compound; symmetry; case; functional; remark; result
H2F3⁻-mediated Si–N bond breaking in the Si(NH2)F2-NHSiH3 cluster model of silicon nitride in water; -; microsolvated by 3 extra waters, 1 mol/L etchant, associative route; LC-ωPBE-D3(BJ)/SMD//B3LYP-D4; "this method missed its lab check; another path, with a much lower barrier, may be taken instead; ωB97M-V's Si-N barriers are far below those from measured etch rates"; "largest free energy barrier at 25 °C measured from the reactants or any preceding minimum 40.2 kJ/mol; log10 of the Eyring rate constant per bond (s⁻¹) at 25 °C and 1 M etchant 5.7"
tetragonal tungsten silicide; I4/mmm; interstitial vanadium diffusion; DFT (r2SCAN); -; "local magnetic moment on V in the most stable configuration 0 μB; relaxation volume in the lowest-energy state 22.9 Å³; shortest V-Si distance in the lowest-energy state 2.27 angstrom; shortest V-W distance in the lowest-energy state 2.42 angstrom"
Ti diffusion in bulk Ir; -; -; DFT (r2SCAN); this method missed its lab check; "substitutional titanium energy relative to the most stable titanium state there 0.00 eV; energy of the Ti_Ir–V_Ir pair relative to the most stable Ti state there 1.58 eV"
hydroxylated w-ZnO(0001) with a bridging OH coverage of 5.6 nm⁻²; -; "surface O atom (bonded to H and 2 Zn; accepting an H bond from O; 0.2 Å above the adsorbate-free surface's top heavy atom) beside the adsorbed product of the step O-H* + In(NMe2)3 → O-In(NMe2)2* + HNMe2, θ = 0.92 nm⁻²"; r2SCAN ΔSCF on r2SCAN+rVV10 geometries; "its lab check passed, but had no case like this; the slab has an unscreened polarization field; the slab's own field lowers the top's lines by roughly 0.2 eV against the substrate's; the product may have lower forms"; initial-state O 1s chemical shift referenced to the substrate signal 0.26 eV
dimerized Ge(100) (2×1) with a single Cl chemisorbed on every dimer atom; -; one impact of a neutral 25 eV Ar atom, impinging along the normal 0.1 Å from the top atom (Cl), path 0.10 Å from Cl raised 2.0 Å above the top and 0.69 Å from Ge at the top, 0 K substrate, snapshot at maximum force on the projectile; PBEsol on r2SCAN geometries; "not checked against measurements; one trajectory, not a mean"; potential energy relative to the slab at rest and the projectile at infinity 13.34 eV
fluorinated m-HfO2(-111) with 18.3 F/nm²; -; "reaction Hf(CH3COO)4* → Hf vacancy + Hf(CH3COO)4(g) at a top Hf atom (originally bonded to 6 F; already out on the surface, 6.3 Å from its lattice site), on a reconstructed surface, cell area 1.31 nm²"; ωB97M-V//r2SCAN+rVV10; "not checked against measurements; crowded by its periodic images; includes a rearrangement of the surface; the surface has many rebuilt forms, and lower ones may exist; the surface is metastable, as it has a lower form"; energy cost of releasing the etch product from the surface into the gas phase 4.70 eV
hexagonal zirconium boride; P6/mmm; structure type AlB2, tensile axis ∥ [2-1-10], other σ_ij = 0; DFT (r2SCAN); -; "length of the most stretched B–B bond at 0% tensile strain 1.829 angstrom; length of the most stretched B–B bond at 1% tensile strain 1.843 angstrom; length of the most stretched B–B bond at 2.5% tensile strain 1.866 angstrom; length of the most stretched B–B bond at 5% tensile strain 1.905 angstrom; length of the most stretched B–B bond at 7.5% tensile strain 1.945 angstrom; length of the most stretched B–B bond at 10% tensile strain 1.986 angstrom"
cubic columbium; Im-3m; Se on Nb's site at the coherent twin boundary on (112), after a lateral shift from the ideal structure; DFT (r2SCAN); "not checked against measurements; the reference site may not be converged"; "segregation energy at the site closest to the fault plane (negative = bound) -0.183 eV; minimum segregation energy among sites near the fault, negative if attractive -0.246 eV"